* Ge3Se4 (space group C2/m): DFT (r2SCAN) ρ 5.50 g/cc, energy above the convex hull of competing phases 133 meV per atom, crystal binding energy relative to isolated atoms 3.25 eV per atom, electronic density of states at the Fermi level N(EF) 0.33 per eV per atom
* Y4Te7 (space group P-42m): r²SCAN+rVV10 ρ 6.29 g/cc, energy above the convex hull of competing phases 38 meV per atom, crystal binding energy relative to isolated atoms 4.67 eV per atom, electronic density of states at the Fermi level N(EF) 0.13 per eV per atom
* AgCuCdSiTe4 (space group I-4): DFT (r2SCAN) atomic volume 30 Å^3/atom
* Zr4GaC2 (space group Cmcm): DFT (r2SCAN) width of the hyperbolic energy window 0.00 eV, chroma C* 2, lightness L* 71, a* (+ red, − green) 0.00, CIE b* -2, lowest of the three principal plasma energies 2.46 eV
* Y3Au4Zn2 (space group Amm2): r²SCAN with spin-orbit coupling mean spin-splitting energy ⟨ΔE⟩ at EF (r²SCAN) 91 meV
* NaPrPb (space group Pnma): DFT (r2SCAN) (remark: 4f moments left out) magnetic moment per atom 0.0 Bohr magnetons per atom
* Hf3ZrO (space group C2/m): r²SCAN with the coupling to phonons linear specific heat coefficient at the r2SCAN level 7.34 mJ/(mol K²)
* Hf6Os7Al16 (space group Fm-3m): DFT (r2SCAN) modulus of rigidity (G) 76 GPa, E 200 GPa
* NaSbTe2 (space group R-3m): r²SCAN+rVV10 magnetic moment per atom 0.0 Bohr magnetons per atom
* Bi2S6O21 (space group P-1): r²SCANh (remark: without LO-TO splitting) highest Γ-point phonon frequency 1417 cm-1
* ordered Sr0.5Ca1.5Si (space group P21/m): DFT (r2SCAN) modulus of rigidity (G) 25 GPa, E 61 GPa
* Suzuki-type Li6MgBr8: hybrid DFT (HSE06) atomic volume 22 Å^3/atom
* Cu3Nb2O8 (space group P-1): r²SCAN with the gap of HSE06, with independent particles 193 nm k value of the film 1.18, index of refraction of the film at 193 nm 2.65
* BeHCl (space group Cmc21): rev-vdW-DF2 ρ 1.76 g/cc, energy above the convex hull of competing phases 1 meV per atom
* cubic BaTiO3 (space group Pm-3m): r²SCAN0 E_f -3.5 eV per atom; vs measured: BaTiO3 (P4mm): formation enthalpy = -3.448 eV/atom (298 K)
* Li2Sr3Nb4O13 (space group I4/mmm): r²SCAN+rVV10 atomic volume 12 Å^3/atom